DFT results

SevenNet-0 (machine-learned potential) gives Cu8AgAu (P2/m) a shear modulus (Hill average) of 35.92 GPa, a Young's modulus (Hill average) of 99.25 GPa, a Poisson's ratio (Hill average) of 0.382, a longitudinal speed of sound in a polycrystal of 4.300 km/s, a transverse speed of sound in a polycrystal of 1.881 km/s and an elastic Debye temperature of 266.9 K. PET-OMat-S (machine-learned potential) gives SrNiGe3 (I4mm) a formation energy of -0.46 eV per atom.